monoclinic Sr2Zn2As3 (space group C2/m)
functional: a learned potential, on slabs that it relaxed and DFT didn't
area-weighted surface energy of the Wulff shape (MLIP-relaxed slabs, no DFT relaxation): 0.73 J m⁻²
percentage area of the dominant form in the equilibrium habit, from slabs optimised with a machine-learned interatomic potential and not DFT: 29 %
equilibrium crystal shape (ECS) flatness (slabs relaxed by ML potential, not DFT): 1.04
elongation of the Wulff construction from slabs optimized with a machine learning interatomic potential but not with DFT: 1.17
equilibrium morphology sphericity (slabs optimised by ML potential, not by DFT): 0.91

orthorhombic La3CO2 (space group Immm)
functional: DFT-r2SCAN
volumetric mass density: 6.93 g/cm³
ΔE vs. competing phases: -3 meV atom⁻¹
cohesive energy: 6.35 eV per atom
density of states at the Fermi energy: 0.26 per eV per atom

orthorhombic RbSn3As3 (space group Pnma)
functional: r2SCAN+rVV10
heat of formation: -0.33 eV per atom

monoclinic lutetium tantalate (space group P2/c), oxygen self-interstitial
functional: r2SCAN, against HSE06's band edges
donor level below the CBM: 4.77 eV
acceptor transition level relative to the valence band maximum: 2.59 eV
depth ΔE of the deepest defect level from the closer of E_c and E_v: 2.59 eV

cubic Ti3InN(100) surface (space group Pm-3m)
functional: DFT-r2SCAN
remark: on the Ti2N side of (100), next to In and Ti
final-state energy for N2 dissociation onto adjacent sites (r2SCAN): -2.77 eV

orthorhombic Ca3In2O6(012) surface (space group Pmc2_1)
functional: DFT-r2SCAN
remark: may be polar
surface energy: 1.56 J m⁻²

rhombohedral Sm2Rh3Zn(11-23) surface (space group R-3m)
functional: DFT-r2SCAN
E_vac − E_F: 3.55 eV

anti-CdI2-type dititanium oxide(01-12) surface
functional: DFT-r2SCAN
E_vac − E_F: 3.59 eV

hexagonal GdPd2Al3 (space group P6/mmm)
functional: DFT-r2SCAN
heat of formation: -0.88 eV per atom

Sr2CuZn2 (space group C2/m), (20-1) surface
functional: DFT-r2SCAN
remark: on (20−1), next to Sr
r2SCAN E_act for surface dissociation of H2 (gas-phase initial state): 0.188 eV
TS energy for H2 bond scission calculated with the r2SCAN meta-GGA: 0.19 eV

ScRuSn (space group I4/mmm), (001) surface
functional: DFT-r2SCAN
E_ad of H using r²SCAN: 0.285 eV
adsorption energy of CO calculated with the r²SCAN functional: -0.74 eV
r2SCAN adsorption energy of H relative to that of CO: 1.03 eV

Ba2InNbO6 (space group Fm-3m)
functional: DFT-r2SCAN
self-trapped electron level depth: 1.43 eV
E_ST (electron): 0.55 eV
E_CBM − E_level for an electron self-trapped on niobium: 1.43 eV

rhombohedral FeSn(BO3)2(10-14) surface (space group R-3), slab: large
functional: the study of adsorption in HSE06+D4 (starting from r2SCAN's structures)
E_ads of OH (HSE06+D4): 0.31 eV

tetragonal YPtAl5 (space group P4/mmm)
functional: DFT-r2SCAN
volumetric mass density: 5.47 g/cm³
ΔE vs. competing phases: 60 meV atom⁻¹
cohesive energy: 4.64 eV per atom
density of states at the Fermi energy: 0.30 per eV per atom

tetragonal Cu16Zn7BeGe8S32 (space group P-42m)
functional: r2SCANh
heat of formation: -0.61 eV per atom

tetragonal ZrAu2 (space group I4/mmm)
functional: r2SCAN+rVV10
elongation ratio of the Wulff shape: 1.22
ECS flatness: 1
largest {hkl} Wulff area fraction: 48 %
mean specific surface energy of the Wulff polyhedron: 1.72 J m⁻²
formation energy of a 5-nanometer particle: -0.380 eV per atom
equilibrium crystal shape (ECS) sphericity Ψ: 0.92

monoclinic Ca2GaGeN (space group P2_1/m)
functional: DFT-r2SCAN
volume: 21.7 Å³ per atom

orthorhombic ordered FeGa0.5Al0.5 (space group Pmmm)
functional: DFT-r2SCAN
volumetric mass density: 6.67 g/cm³
ΔE vs. competing phases: 57 meV atom⁻¹
cohesive energy: 4.07 eV per atom
density of states at the Fermi energy: 0.41 per eV per atom

hexagonal Ni2Si3 (space group P6_3/mmc), fluorine interstitial defect
functional: DFT-r2SCAN
remark: with the framework broken
E_bind (single F interstitial): 0.63 eV

monoclinic Mg2Cd2TeSe3 (space group C2)
functional: r2SCAN+rVV10
volumetric mass density: 4.61 g/cm³
ΔE vs. competing phases: 47 meV atom⁻¹
cohesive energy: 3.10 eV per atom

monoclinic Cs16CaHg7I8Br24 (space group Cm)
functional: HSEsol
heat of formation: -1.42 eV per atom

Pd6Au5Bi (space group Immm), (123) surface
functional: RPBE
surface energy: 0.74 J m⁻²

orthorhombic MoPt3Si4 (space group Pnma)
functional: a learned potential, quasi-harmonic to first order, on a structure that the potential relaxed and DFT didn't
coefficient of linear thermal expansion parallel to c at 300 K (machine learning force field): 9.3 ×10⁻⁶ K⁻¹

tetragonal MnAlSi (space group I4mm)
functional: DFT-HSE06
computed smallest valence-to-conduction band separation at the same k-point: 2.32 eV

CaScPd2 (space group P4/mmm), (102) surface
functional: DFT-r2SCAN
E_vac − E_F: 3.30 eV

BiOS (space group I4/mmm), O vacancy
functional: the study of a defect in DD-RSH-CAM (with r2SCAN+rVV10's lattice and size correction)
absolute offset of the deepest oxygen vacancy level from the nearest band edge with the DD-RSH-CAM hybrid functional: 0.21 eV
DD-RSH-CAM donor transition level below the conduction band minimum: 0.21 eV

rhombohedral MgSb2Te4 (space group R-3m)
functional: HSE06 with spin-orbit coupling
computed band-gap energy: 0.46 eV

tetragonal Ag2MgSiTe4 (space group I-42m)
functional: HSE06 with spin-orbit coupling where it matters, at 300 K
valence-band DOS effective mass m_d* from HSE06: 0.40 m_0

tetragonal Al2GeTe (space group I-42d), neutral tellurium vacancy, tellurium chemical potential at its upper limit
functional: DFT-r2SCAN
defect formation energy: 3.89 eV

monoclinic YAg3P2S8 (space group C2/c)
functional: r2SCAN+rVV10
heat of formation: -0.68 eV per atom

orthorhombic C2N2Se (space group Cmce), phosphorus-for-selenium substitution
functional: r2SCAN+rVV10, against HSE06's band edges
donor level below the CBM: 4.75 eV
acceptor transition level relative to the valence band maximum: 2.54 eV
depth ΔE of the deepest defect level from the closer of E_c and E_v: 2.29 eV
defect-related photoluminescence (PL) peak energy: 2.23 eV
classical capture barrier height in the configuration coordinate diagram: 3.97 eV

delta-AuSn (space group P63/mmc), (10-10) surface
functional: DFT-r2SCAN
adsorption energy of intact H2O (r²SCAN): -0.25 eV